{"compound": "gas-phase reaction SiF3(OEt) → SiF2(OEt) + F", "method": "r2SCAN-D4//PBE0-D3(BJ)", "BDE at 298 K [kJ/mol]": 665.7}
{"compound": "clean (2 × 1) Si(001) surface", "system": "band of the symmetric Si-H stretch of SiH3 bonded to Si (one mode per cell) at the reacting site after the step SiH4(g) → SiH3* + H* (at the two atoms of one dimer (bare Si and bare Si)), cell area 2.4 nm²", "method": "r2SCAN+rVV10", "remark": "the product may have lower forms", "average length of the bonds undergoing the stretching vibration [angstrom]": 1.486, "Cartesian force constant of the bonded pair projected onto the bond axis [eV/Å²]": 16.6}
{"compound": "amorphous In-Ga-Zn oxide (In:Ga:Zn = 2:1:2)", "system": "Zn atom (bonded to 4 O; 2.41 Å from the defect) at an O vacancy holding one H (charge -1; as H on metal; the missing O was bonded to 2 In and 2 Zn; nearest metals Zn at 2.0 Å, In at 2.1 Å, In at 2.3 Å, Zn at 2.4 Å and Ga at 2.7 Å)", "method": "DFT-r2SCAN", "remark": "such values missed their lab check; a learned potential made the glass; it may ionize in a larger cell; metals trap two of the electrons, and in HSE06 such forms are almost never as stable as charge +1", "C_Q(⁶⁷Zn) [MHz]": 20.7, "quadrupolar asymmetry": 0.43}
{"compound": "glassy TiO2", "system": "reaction Ti-O + H2O → Ti-OH + H-O of one molecule with one Ti-O bond, scission of a representative 1.77 Å bond, with 6 O around the attacked titanium and 2 Ti subtending 155° at the leaving oxygen", "method": "r2SCAN+rVV10", "remark": "not checked against measurements; a learned potential made the glass; other bonds change too; the search is unsure in glasses with a metal", "pre-reactive complex energy relative to the separated reactants (free molecule and empty glass) [eV]": 0.14}